{"compound": "SSeTi", "space_group": "P3m1", "method": "PBE+D3(BJ)", "mean density of states in a window of roughly ±0.2 eV centred on EF [states/eV per atom]": 0.249, "average Fermi velocity [10⁵ m/s]": 3.661}
{"compound": "MoN2W", "space_group": "P3m1", "method": "DFT-LDA", "mean density of states in a window of roughly ±0.2 eV centred on EF [states/eV per atom]": 0.329, "modulus of rigidity (Hill average) [GPa]": 239.9, "E_VRH [GPa]": 602.9, "c11 [GPa]": 691.2, "c12 [GPa]": 261.6, "c13 [GPa]": 243.6}
{"compound": "Ga2Se2Te", "space_group": "R-3m", "system": "sheet, 1 layer", "method": "optB88-vdW", "mean density of states in a window of roughly ±0.2 eV centred on EF [states/eV per atom]": 0.270}
{"compound": "Fe2NiRu", "space_group": "P4/mmm", "method": "DFT (PBEsol)", "mean density of states in a window of roughly ±0.2 eV centred on EF [states/eV per atom]": 1.667, "average Fermi velocity [10⁵ m/s]": 1.845, "spin polarisation in the vicinity of the Fermi level [%]": -26.56, "maximum spin magnetic moment on a single atom [Bohr magnetons]": 2.858}
{"compound": "δ′-NbN", "space_group": "P63/mmc", "method": "vdW-DF-cx", "mean density of states in a window of roughly ±0.2 eV centred on EF [states/eV per atom]": 0.206, "average Fermi velocity [10⁵ m/s]": 4.529}
{"compound": "Cu5Ni(010) surface", "space_group": "C2/m", "system": "15.1 Å film", "method": "PW91", "remark": "doubtful", "mean density of states in a window of roughly ±0.2 eV centred on EF [states/eV per atom]": 0.446}
{"compound": "IrNiSi2", "space_group": "Pmn21", "method": "DFT-LDA", "mean density of states in a window of roughly ±0.2 eV centred on EF [states/eV per atom]": 0.180}
{"compound": "Al4PtZn", "system": "(100)-oriented slab, about 9 Å thick, with In for the outermost Al", "method": "DFT (PBE)", "mean density of states in a window of roughly ±0.2 eV centred on EF [states/eV per atom]": 0.480}